Simulation summary

Calculations on the reaction O-H* + O-Zr(C5H5)(NMe2)2* → (O)2Zr(C5H5)(NMe2)* + HNMe2 (later ligand exchange; following O-H* + ZrCp(NMe2)3 → O-Zr(C5H5)(NMe2)2* + HNMe2; the grafted Zr is bonded to one O and one OH of the surface) on hydroxylated hexagonal La2O3(0001), with 10.0 OH per nm² (1.20 nm² cell) with ωB97M-V//r2SCAN+rVV10 (remark: not checked against measurements) yield an overall reaction energy to separated products, best site found of -0.08 eV.
Calculations on the etch step *TaOF + *F → TaOF2(g) (the Ta is an adatom, and takes F from the terrace) on Ta(110) with 7.3 F per nm² on its terrace (1.23 nm² cell) with r2SCAN+rVV10 (remark: not checked against measurements) yield an energy change of the surface reaction up to the adsorbed products, without desorption of 0.28 eV.
Calculations on the reaction CNH* → NH* + C* on theta-CuAl2(101) with mixed Al/Cu termination with rev-vdW-DF2 (remark: not checked against measurements; the surface itself rearranges) yield a surface reaction energy ΔE, each adsorbate in its own cell of -0.63 eV.
With rev-vdW-DF2, we obtain for the reaction HCOOH* → HCO* + OH* on Ru(0001) precovered with 4.9 C2H5 per nm² (1.02 nm² cell) (remark: not checked against measurements; the layer has a lower arrangement that the search missed; the search may have missed a lower arrangement of the layer) a surface reaction energy ΔE, each adsorbate in its own cell of -0.31 eV.
Calculations on the etch step *RuF3 + *F → RuF4(g) (the Ru is an adatom, and takes F from the terrace) on F-covered RuAl(110) (9.0 F/nm² on the terrace) (surface area of 1.00 nm² per cell) with RPBE//r2SCAN+rVV10 (remark: not checked against measurements; its electronic state is in doubt; r2SCAN+rVV10's magnetism here may be an artefact; the initial surface has a lower form) yield a reaction energy to the most stable adsorbed product state found of 0.73 eV.
Calculations on SiHCH3(a) → CH3(a) + SiH(a) at the Si-terminated Mo5Si3(110) surface with optB88-vdW//rev-vdW-DF2 (remark: not checked against measurements) yield a surface reaction energy ΔE, each adsorbate in its own cell of 0.24 eV.
With RPBE//rev-vdW-DF2, we obtain for the reaction Rh(CH2CHCH2)* → Rh* + CH2CHCH2* on Si-terminated MnP-type RhSi(011) (axes b < a < c) precovered with 15.2 Si per nm² (in-plane cell area 1.58 nm²) (remark: this method puts whole depositions too far uphill) a surface reaction energy ΔE, each adsorbate in its own cell of -0.08 eV.
With optB88-vdW//rev-vdW-DF2, we obtain for the reaction HfH(NH)F* → HfH(NH)* + F* on Hf/N-terminated HfN(100) (remark: this method puts whole depositions too far uphill) a surface reaction energy ΔE, each adsorbate in its own cell of 0.40 eV.
With rev-vdW-DF2, we obtain for CH2* dissociation into CH* + H* on ScSi(010) (Sc/Si termination, c < a < b setting) (remark: not checked against measurements) a surface reaction energy ΔE, each adsorbate in its own cell of -0.17 eV.
Calculations on the reaction O-H* + SiH3(NiPr2) → O-SiH3* + HNiPr2 (first ligand exchange) on 4H-SiC(0001) slab whose top Si atoms each carry one OH (A = 0.98 nm² per surface cell) with rev-vdW-DF2//r2SCAN+rVV10 (remark: not checked against measurements; on the hexagonally stacked one of this polytype's two terraces; the by-product is still bonded) yield an E(adsorbed products) − E(separated reactants), before desorption of -0.18 eV.
Calculations on the etch step (*NH)SiF2(CH3) + HF(g) + NH3(g) → *NH2 + NH3(g) + SiF3(CH3)(g) (HF breaking the last Si-N back bond, with NH3 as the proton's relay) on α-cristobalite SiO2(101) surface with 4.9 single silanols/nm² (simulation cell of 1.63 nm²) with r2SCAN+rVV10 (remark: not checked against measurements) yield a ΔE_rxn with reactants and products at infinite separation of -0.44 eV, a reaction energy from separated reactants to separated products at the most favorable site found of -0.64 eV and a reaction energy ΔEr (free reactants to adsorbed products, desorption excluded) of -1.31 eV.
With HSE06-D3(BJ)//r2SCAN+rVV10, we obtain for the etch step CCl4(g) → CCl3 (near the surface, with no covalent bond to it) + Cl (on 1 Si), with the surface's N-Si and N-Si parted (CCl4 breaking its C-Cl bond) on bare β-Si3N4(10-10) slab (simulation cell of 1.32 nm²) (remark: not checked against measurements; a lower product lies off this path; its electronic state is in doubt) a reaction energy from separated reactants to product of -2.02 eV.
Calculations on the reaction Br* + H* → HBr(g) (recombinative desorption) at neighbouring atoms of two dimers in one row (Ge-Br and Sn-H) on otherwise H-covered Ge(001)-2×1 (2.56 nm² cell) with HSE06-D3(BJ)//r2SCAN+rVV10 (remark: not checked against measurements) yield a reaction energy with products at infinite separation of 2.18 eV, a pre-desorption reaction energy (to adsorbed products) of 1.75 eV and an energy cost of desorbing the gaseous product from the surface of 0.43 eV.
Calculations on the reaction AlH2(CH3)* → AlH2* + CH3* on Al-terminated Ni2Al3(10-11) with RPBE//rev-vdW-DF2 (remark: this method puts whole depositions too far uphill) yield a surface reaction energy ΔE, each adsorbate in its own cell of 0.16 eV.
With r2SCAN+rVV10, we obtain for the reaction La-O + H2 → La-H + H-O of one molecule with one La-O bond in glassy La2Si2O7 (for a single typical 2.43 Å bond, target La 8-fold coordinated by O, leaving O attached to 1 Si and 2 La at 108° and 157° to the bond) (remark: this method missed its lab check on reaction energies; a learned potential made the glass; other bonds change too; the search is unsure in glasses with a metal; the attacked bond doesn't fully break) a reaction energy relative to the gas-phase molecule and the pristine glass (negative = exothermic) of 1.65 eV.
Calculations on the reaction Zn(C2H5)2(g) → ZnC2H5* + C2H5* (dissociative adsorption; ZnC2H5 goes to the N atom and C2H5 to the Al atom) at two bonded surface atoms (bare Al and bare N) on bare AlN (11-20) surface (in-plane supercell area of 1.07 nm²) with r2SCAN+rVV10 (remark: not checked against measurements; the path is probably at a poor site) yield a reaction energy relative to the separated reactants of -1.84 eV.
Calculations on the CH2C + O → CHC + OH reaction with all species adsorbed on Rh(100) with RPBE//rev-vdW-DF2 (remark: not checked against measurements) yield a surface reaction energy ΔE, each adsorbate in its own cell of -0.21 eV.
With r2SCAN+rVV10//rev-vdW-DF2, we obtain for dissociation of adsorbed HCl into adsorbed Cl and H on Si-terminated Mo3Si(110) precovered with 8.9 Cl per nm² (in-plane cell area 1.35 nm²) (remark: not checked against measurements; the layer rearranges into a higher form than its reference, and a lower one may exist) a surface reaction energy ΔE, each adsorbate in its own cell of 0.02 eV.
With HSE06-D3(BJ)//r2SCAN+rVV10, we obtain for the reaction O-H* + TiI4 → O-TiI3* + HI (first ligand exchange) on hydroxylated (001) surface of anatase TiO2, bearing 4.7 terminal OH groups per square nanometre (A = 1.28 nm² per surface cell) (remark: not checked against measurements) an energy of the separated products relative to the separated reactants of -0.48 eV, a reaction energy at the most stable site found, from separated reactants to separated products of -0.90 eV, an E(adsorbed products) − E(separated reactants), before desorption of -1.06 eV and an energy cost of desorbing the gaseous product from the surface of 0.58 eV.
Calculations on the CH2 + O → CH + OH reaction with all species adsorbed on Ir(100) with RPBE//rev-vdW-DF2 (remark: not checked against measurements) yield a surface reaction energy ΔE, each adsorbate in its own cell of -0.79 eV.
With RPBE//rev-vdW-DF2, we obtain for SiClI* dissociation to SiCl* + I* over Si-terminated HfSi(210) (lattice constants b < c < a) (remark: not checked against measurements) a surface reaction energy ΔE, each adsorbate in its own cell of -0.24 eV.
With RPBE//rev-vdW-DF2, we obtain for the reaction SiCl3I* → SiCl3* + I* on Co/Si-terminated CoSi2(110) (remark: not checked against measurements) a surface reaction energy ΔE, each adsorbate in its own cell of -0.85 eV.
Calculations on the reaction O-H* + AlCl3 → O-AlCl2* + HCl (first ligand exchange) on hydroxylated m-ZrO2(-111) (2.3 terminal OH, 2.3 bridging OH and 2.3 H2O nm⁻²) (in-plane supercell area of 1.33 nm²) with r2SCAN+rVV10 (remark: not checked against measurements) yield a reaction energy from separated reactants to separated products at the most favorable site found of -2.18 eV.
Calculations on the reaction ZrCp2* → Zr(cyclo[CCHCHCHCH])(Cp)* + H* on Al-terminated D023-ZrAl3(110) with optB88-vdW//rev-vdW-DF2 (remark: this method puts whole depositions too far uphill; an adsorbate's ring lies on the surface, and has nearly left its metal) yield a surface reaction energy ΔE, each adsorbate in its own cell of -0.37 eV.
With optB88-vdW//rev-vdW-DF2, we obtain for the reaction NiCp2* + H* → Ni(Cp)* + CpH* on Ni/Si-terminated NiSi(010) (axes b < a < c) (remark: this method puts whole depositions too far uphill) a surface reaction energy ΔE, each adsorbate in its own cell of -2.47 eV.
With RPBE//r2SCAN+rVV10, we obtain for the etch step *SnF2 + HF(g) → *SnF2-F + H (on 1 O) (HF splitting its H-F bond; once the site has reacted with 2 HF) on clean rutile-type SnO2(110) (simulation cell of 1.29 nm²) (remark: not checked against measurements; sensitive to the slab's thickness) a reaction energy from separated reactants to product of 0.62 eV.
With PBE0-D3(BJ) on r2SCAN+rVV10 geometries, we obtain for the reaction P=O + H2 → P(H)-OH of one molecule with one P=O bond in borophosphosilicate glass with three B and two P to 14 Si (modelled as Si28B6P4O75) (at one 1.45 Å bond picked for a low product, with the attacked P bonded to 4 O, and the double bond's O to 1 P) (remark: the same calculation in r2SCAN+rVV10 missed its lab check on reaction energies; the glass is a bond-switching model) a reaction energy relative to the gas-phase molecule and the pristine glass (negative = exothermic) of 0.23 eV.
Calculations on the reaction HI* → H* + I* on Si-terminated NbSi2(10-12) precovered with 5.2 I per nm² (1.53 nm² cell) with RPBE//rev-vdW-DF2 (remark: not checked against measurements) yield a surface reaction energy ΔE, each adsorbate in its own cell of -1.09 eV.
Calculations on the reaction SiH3* + H* → SiH4(g) (recombinative desorption) at two neighbouring top atoms (In-SiH3 and In-H) on otherwise H-covered InN(0001) (H on three top atoms in four, 1.30 nm² cell) with rev-vdW-DF2//r2SCAN+rVV10 (remark: not checked against measurements) yield a reaction energy with products at infinite separation of 0.83 eV.
With rev-vdW-DF2//r2SCAN+rVV10, we obtain for the etch step (*O)Si(OH)3 + H2O(g) + H2O(g) → *OH + H2O(g) + Si(OH)4(g) (H2O breaking the last Si-O back bond, with a second H2O as the proton's relay; once the site has reacted with 2 H2O) on a-Si2N2O with coverages of 1.7 nm⁻² for NH2, 3.4 nm⁻² for OH and 3.4 nm⁻² for NH (at the Si atom initially coordinated to four O atoms at 1.62, 1.62, 1.63 and 1.63 Å, breaking the 1.62 Å bond, 1.18 nm² supercell) (remark: not checked against measurements; its edge-sharing tetrahedra may be unusually reactive; one patch of a glass that a learned potential made; one site of one small amorphous model; the surface is metastable, as it has a lower form) a ΔE_rxn with reactants and products at infinite separation of 0.83 eV, a reaction energy ΔEr (free reactants to adsorbed products, desorption excluded) of -0.75 eV and an energy cost of releasing both volatile products from the surface into the gas phase of 1.58 eV.
With RPBE//rev-vdW-DF2, we obtain for the elementary step Al(N(CH3)2)(C5H5)* -> Al(N(CH3)2)* + C5H5* over Al-terminated NiAl(100) (remark: this method puts whole depositions too far uphill; an adsorbate's ring lies on the surface, and has nearly left its metal) a surface reaction energy ΔE, each adsorbate in its own cell of -0.61 eV.
With RPBE//rev-vdW-DF2, we obtain for the reaction cyclo[CH2CHCHCHCHCH]* → C6H6* + H* on Si/Ti-terminated C54-TiSi2(131) (axes a < b < c) (remark: not checked against measurements) a surface reaction energy ΔE, each adsorbate in its own cell of -0.44 eV.